First-principles data

HfBr2, sheet
functional: PBEsol
ionization energy: 4.19 eV

GeTe, isolated sheet, biaxially strained in plane by +1%
functional: WC
ionization energy: 4.34 eV

AlSb, isolated sheet
functional: rSCAN
ionization energy: 5.22 eV

Mo₂SeS₃, isolated sheet, uniaxially strained by +1.2% along a shortest lattice vector
functional: HSE06@PBE
remark: doubtful
ionization energy: 5.69 eV

Hf₂TiSe₆, isolated sheet, uniaxially strained by +1% along a shortest lattice vector
functional: r2SCAN
ionization energy: 5.74 eV

CaCl₂, isolated sheet, uniaxial ΔL/L_0 = +3% along the in-plane direction orthogonal to a shortest lattice vector
functional: LDA
ionization energy: 8.18 eV

In₅GaSe₆, isolated sheet
functional: HSE06
remark: doubtful
ionization energy: 6.38 eV

BiSb₅Te₉, isolated sheet
functional: PBE0@PBE
ionization energy: 5.59 eV

Hf2SnS6, sheet, on the lattice of Hf2TiS6
functional: LDA
ionization energy: 6.31 eV

GaSe, isolated sheet
functional: r2SCAN
ionization energy: 6.04 eV

InSbTe3, sheet, -2% uniaxial strain along a shortest lattice vector
functional: PBEsol
remark: doubtful: the cells may differ in a second way, such as a distortion that only some of them made, so their differences needn't come from the stated change
ionization energy: 4.85 eV

SiP, sheet
functional: PBEsol
ionization energy: 5.78 eV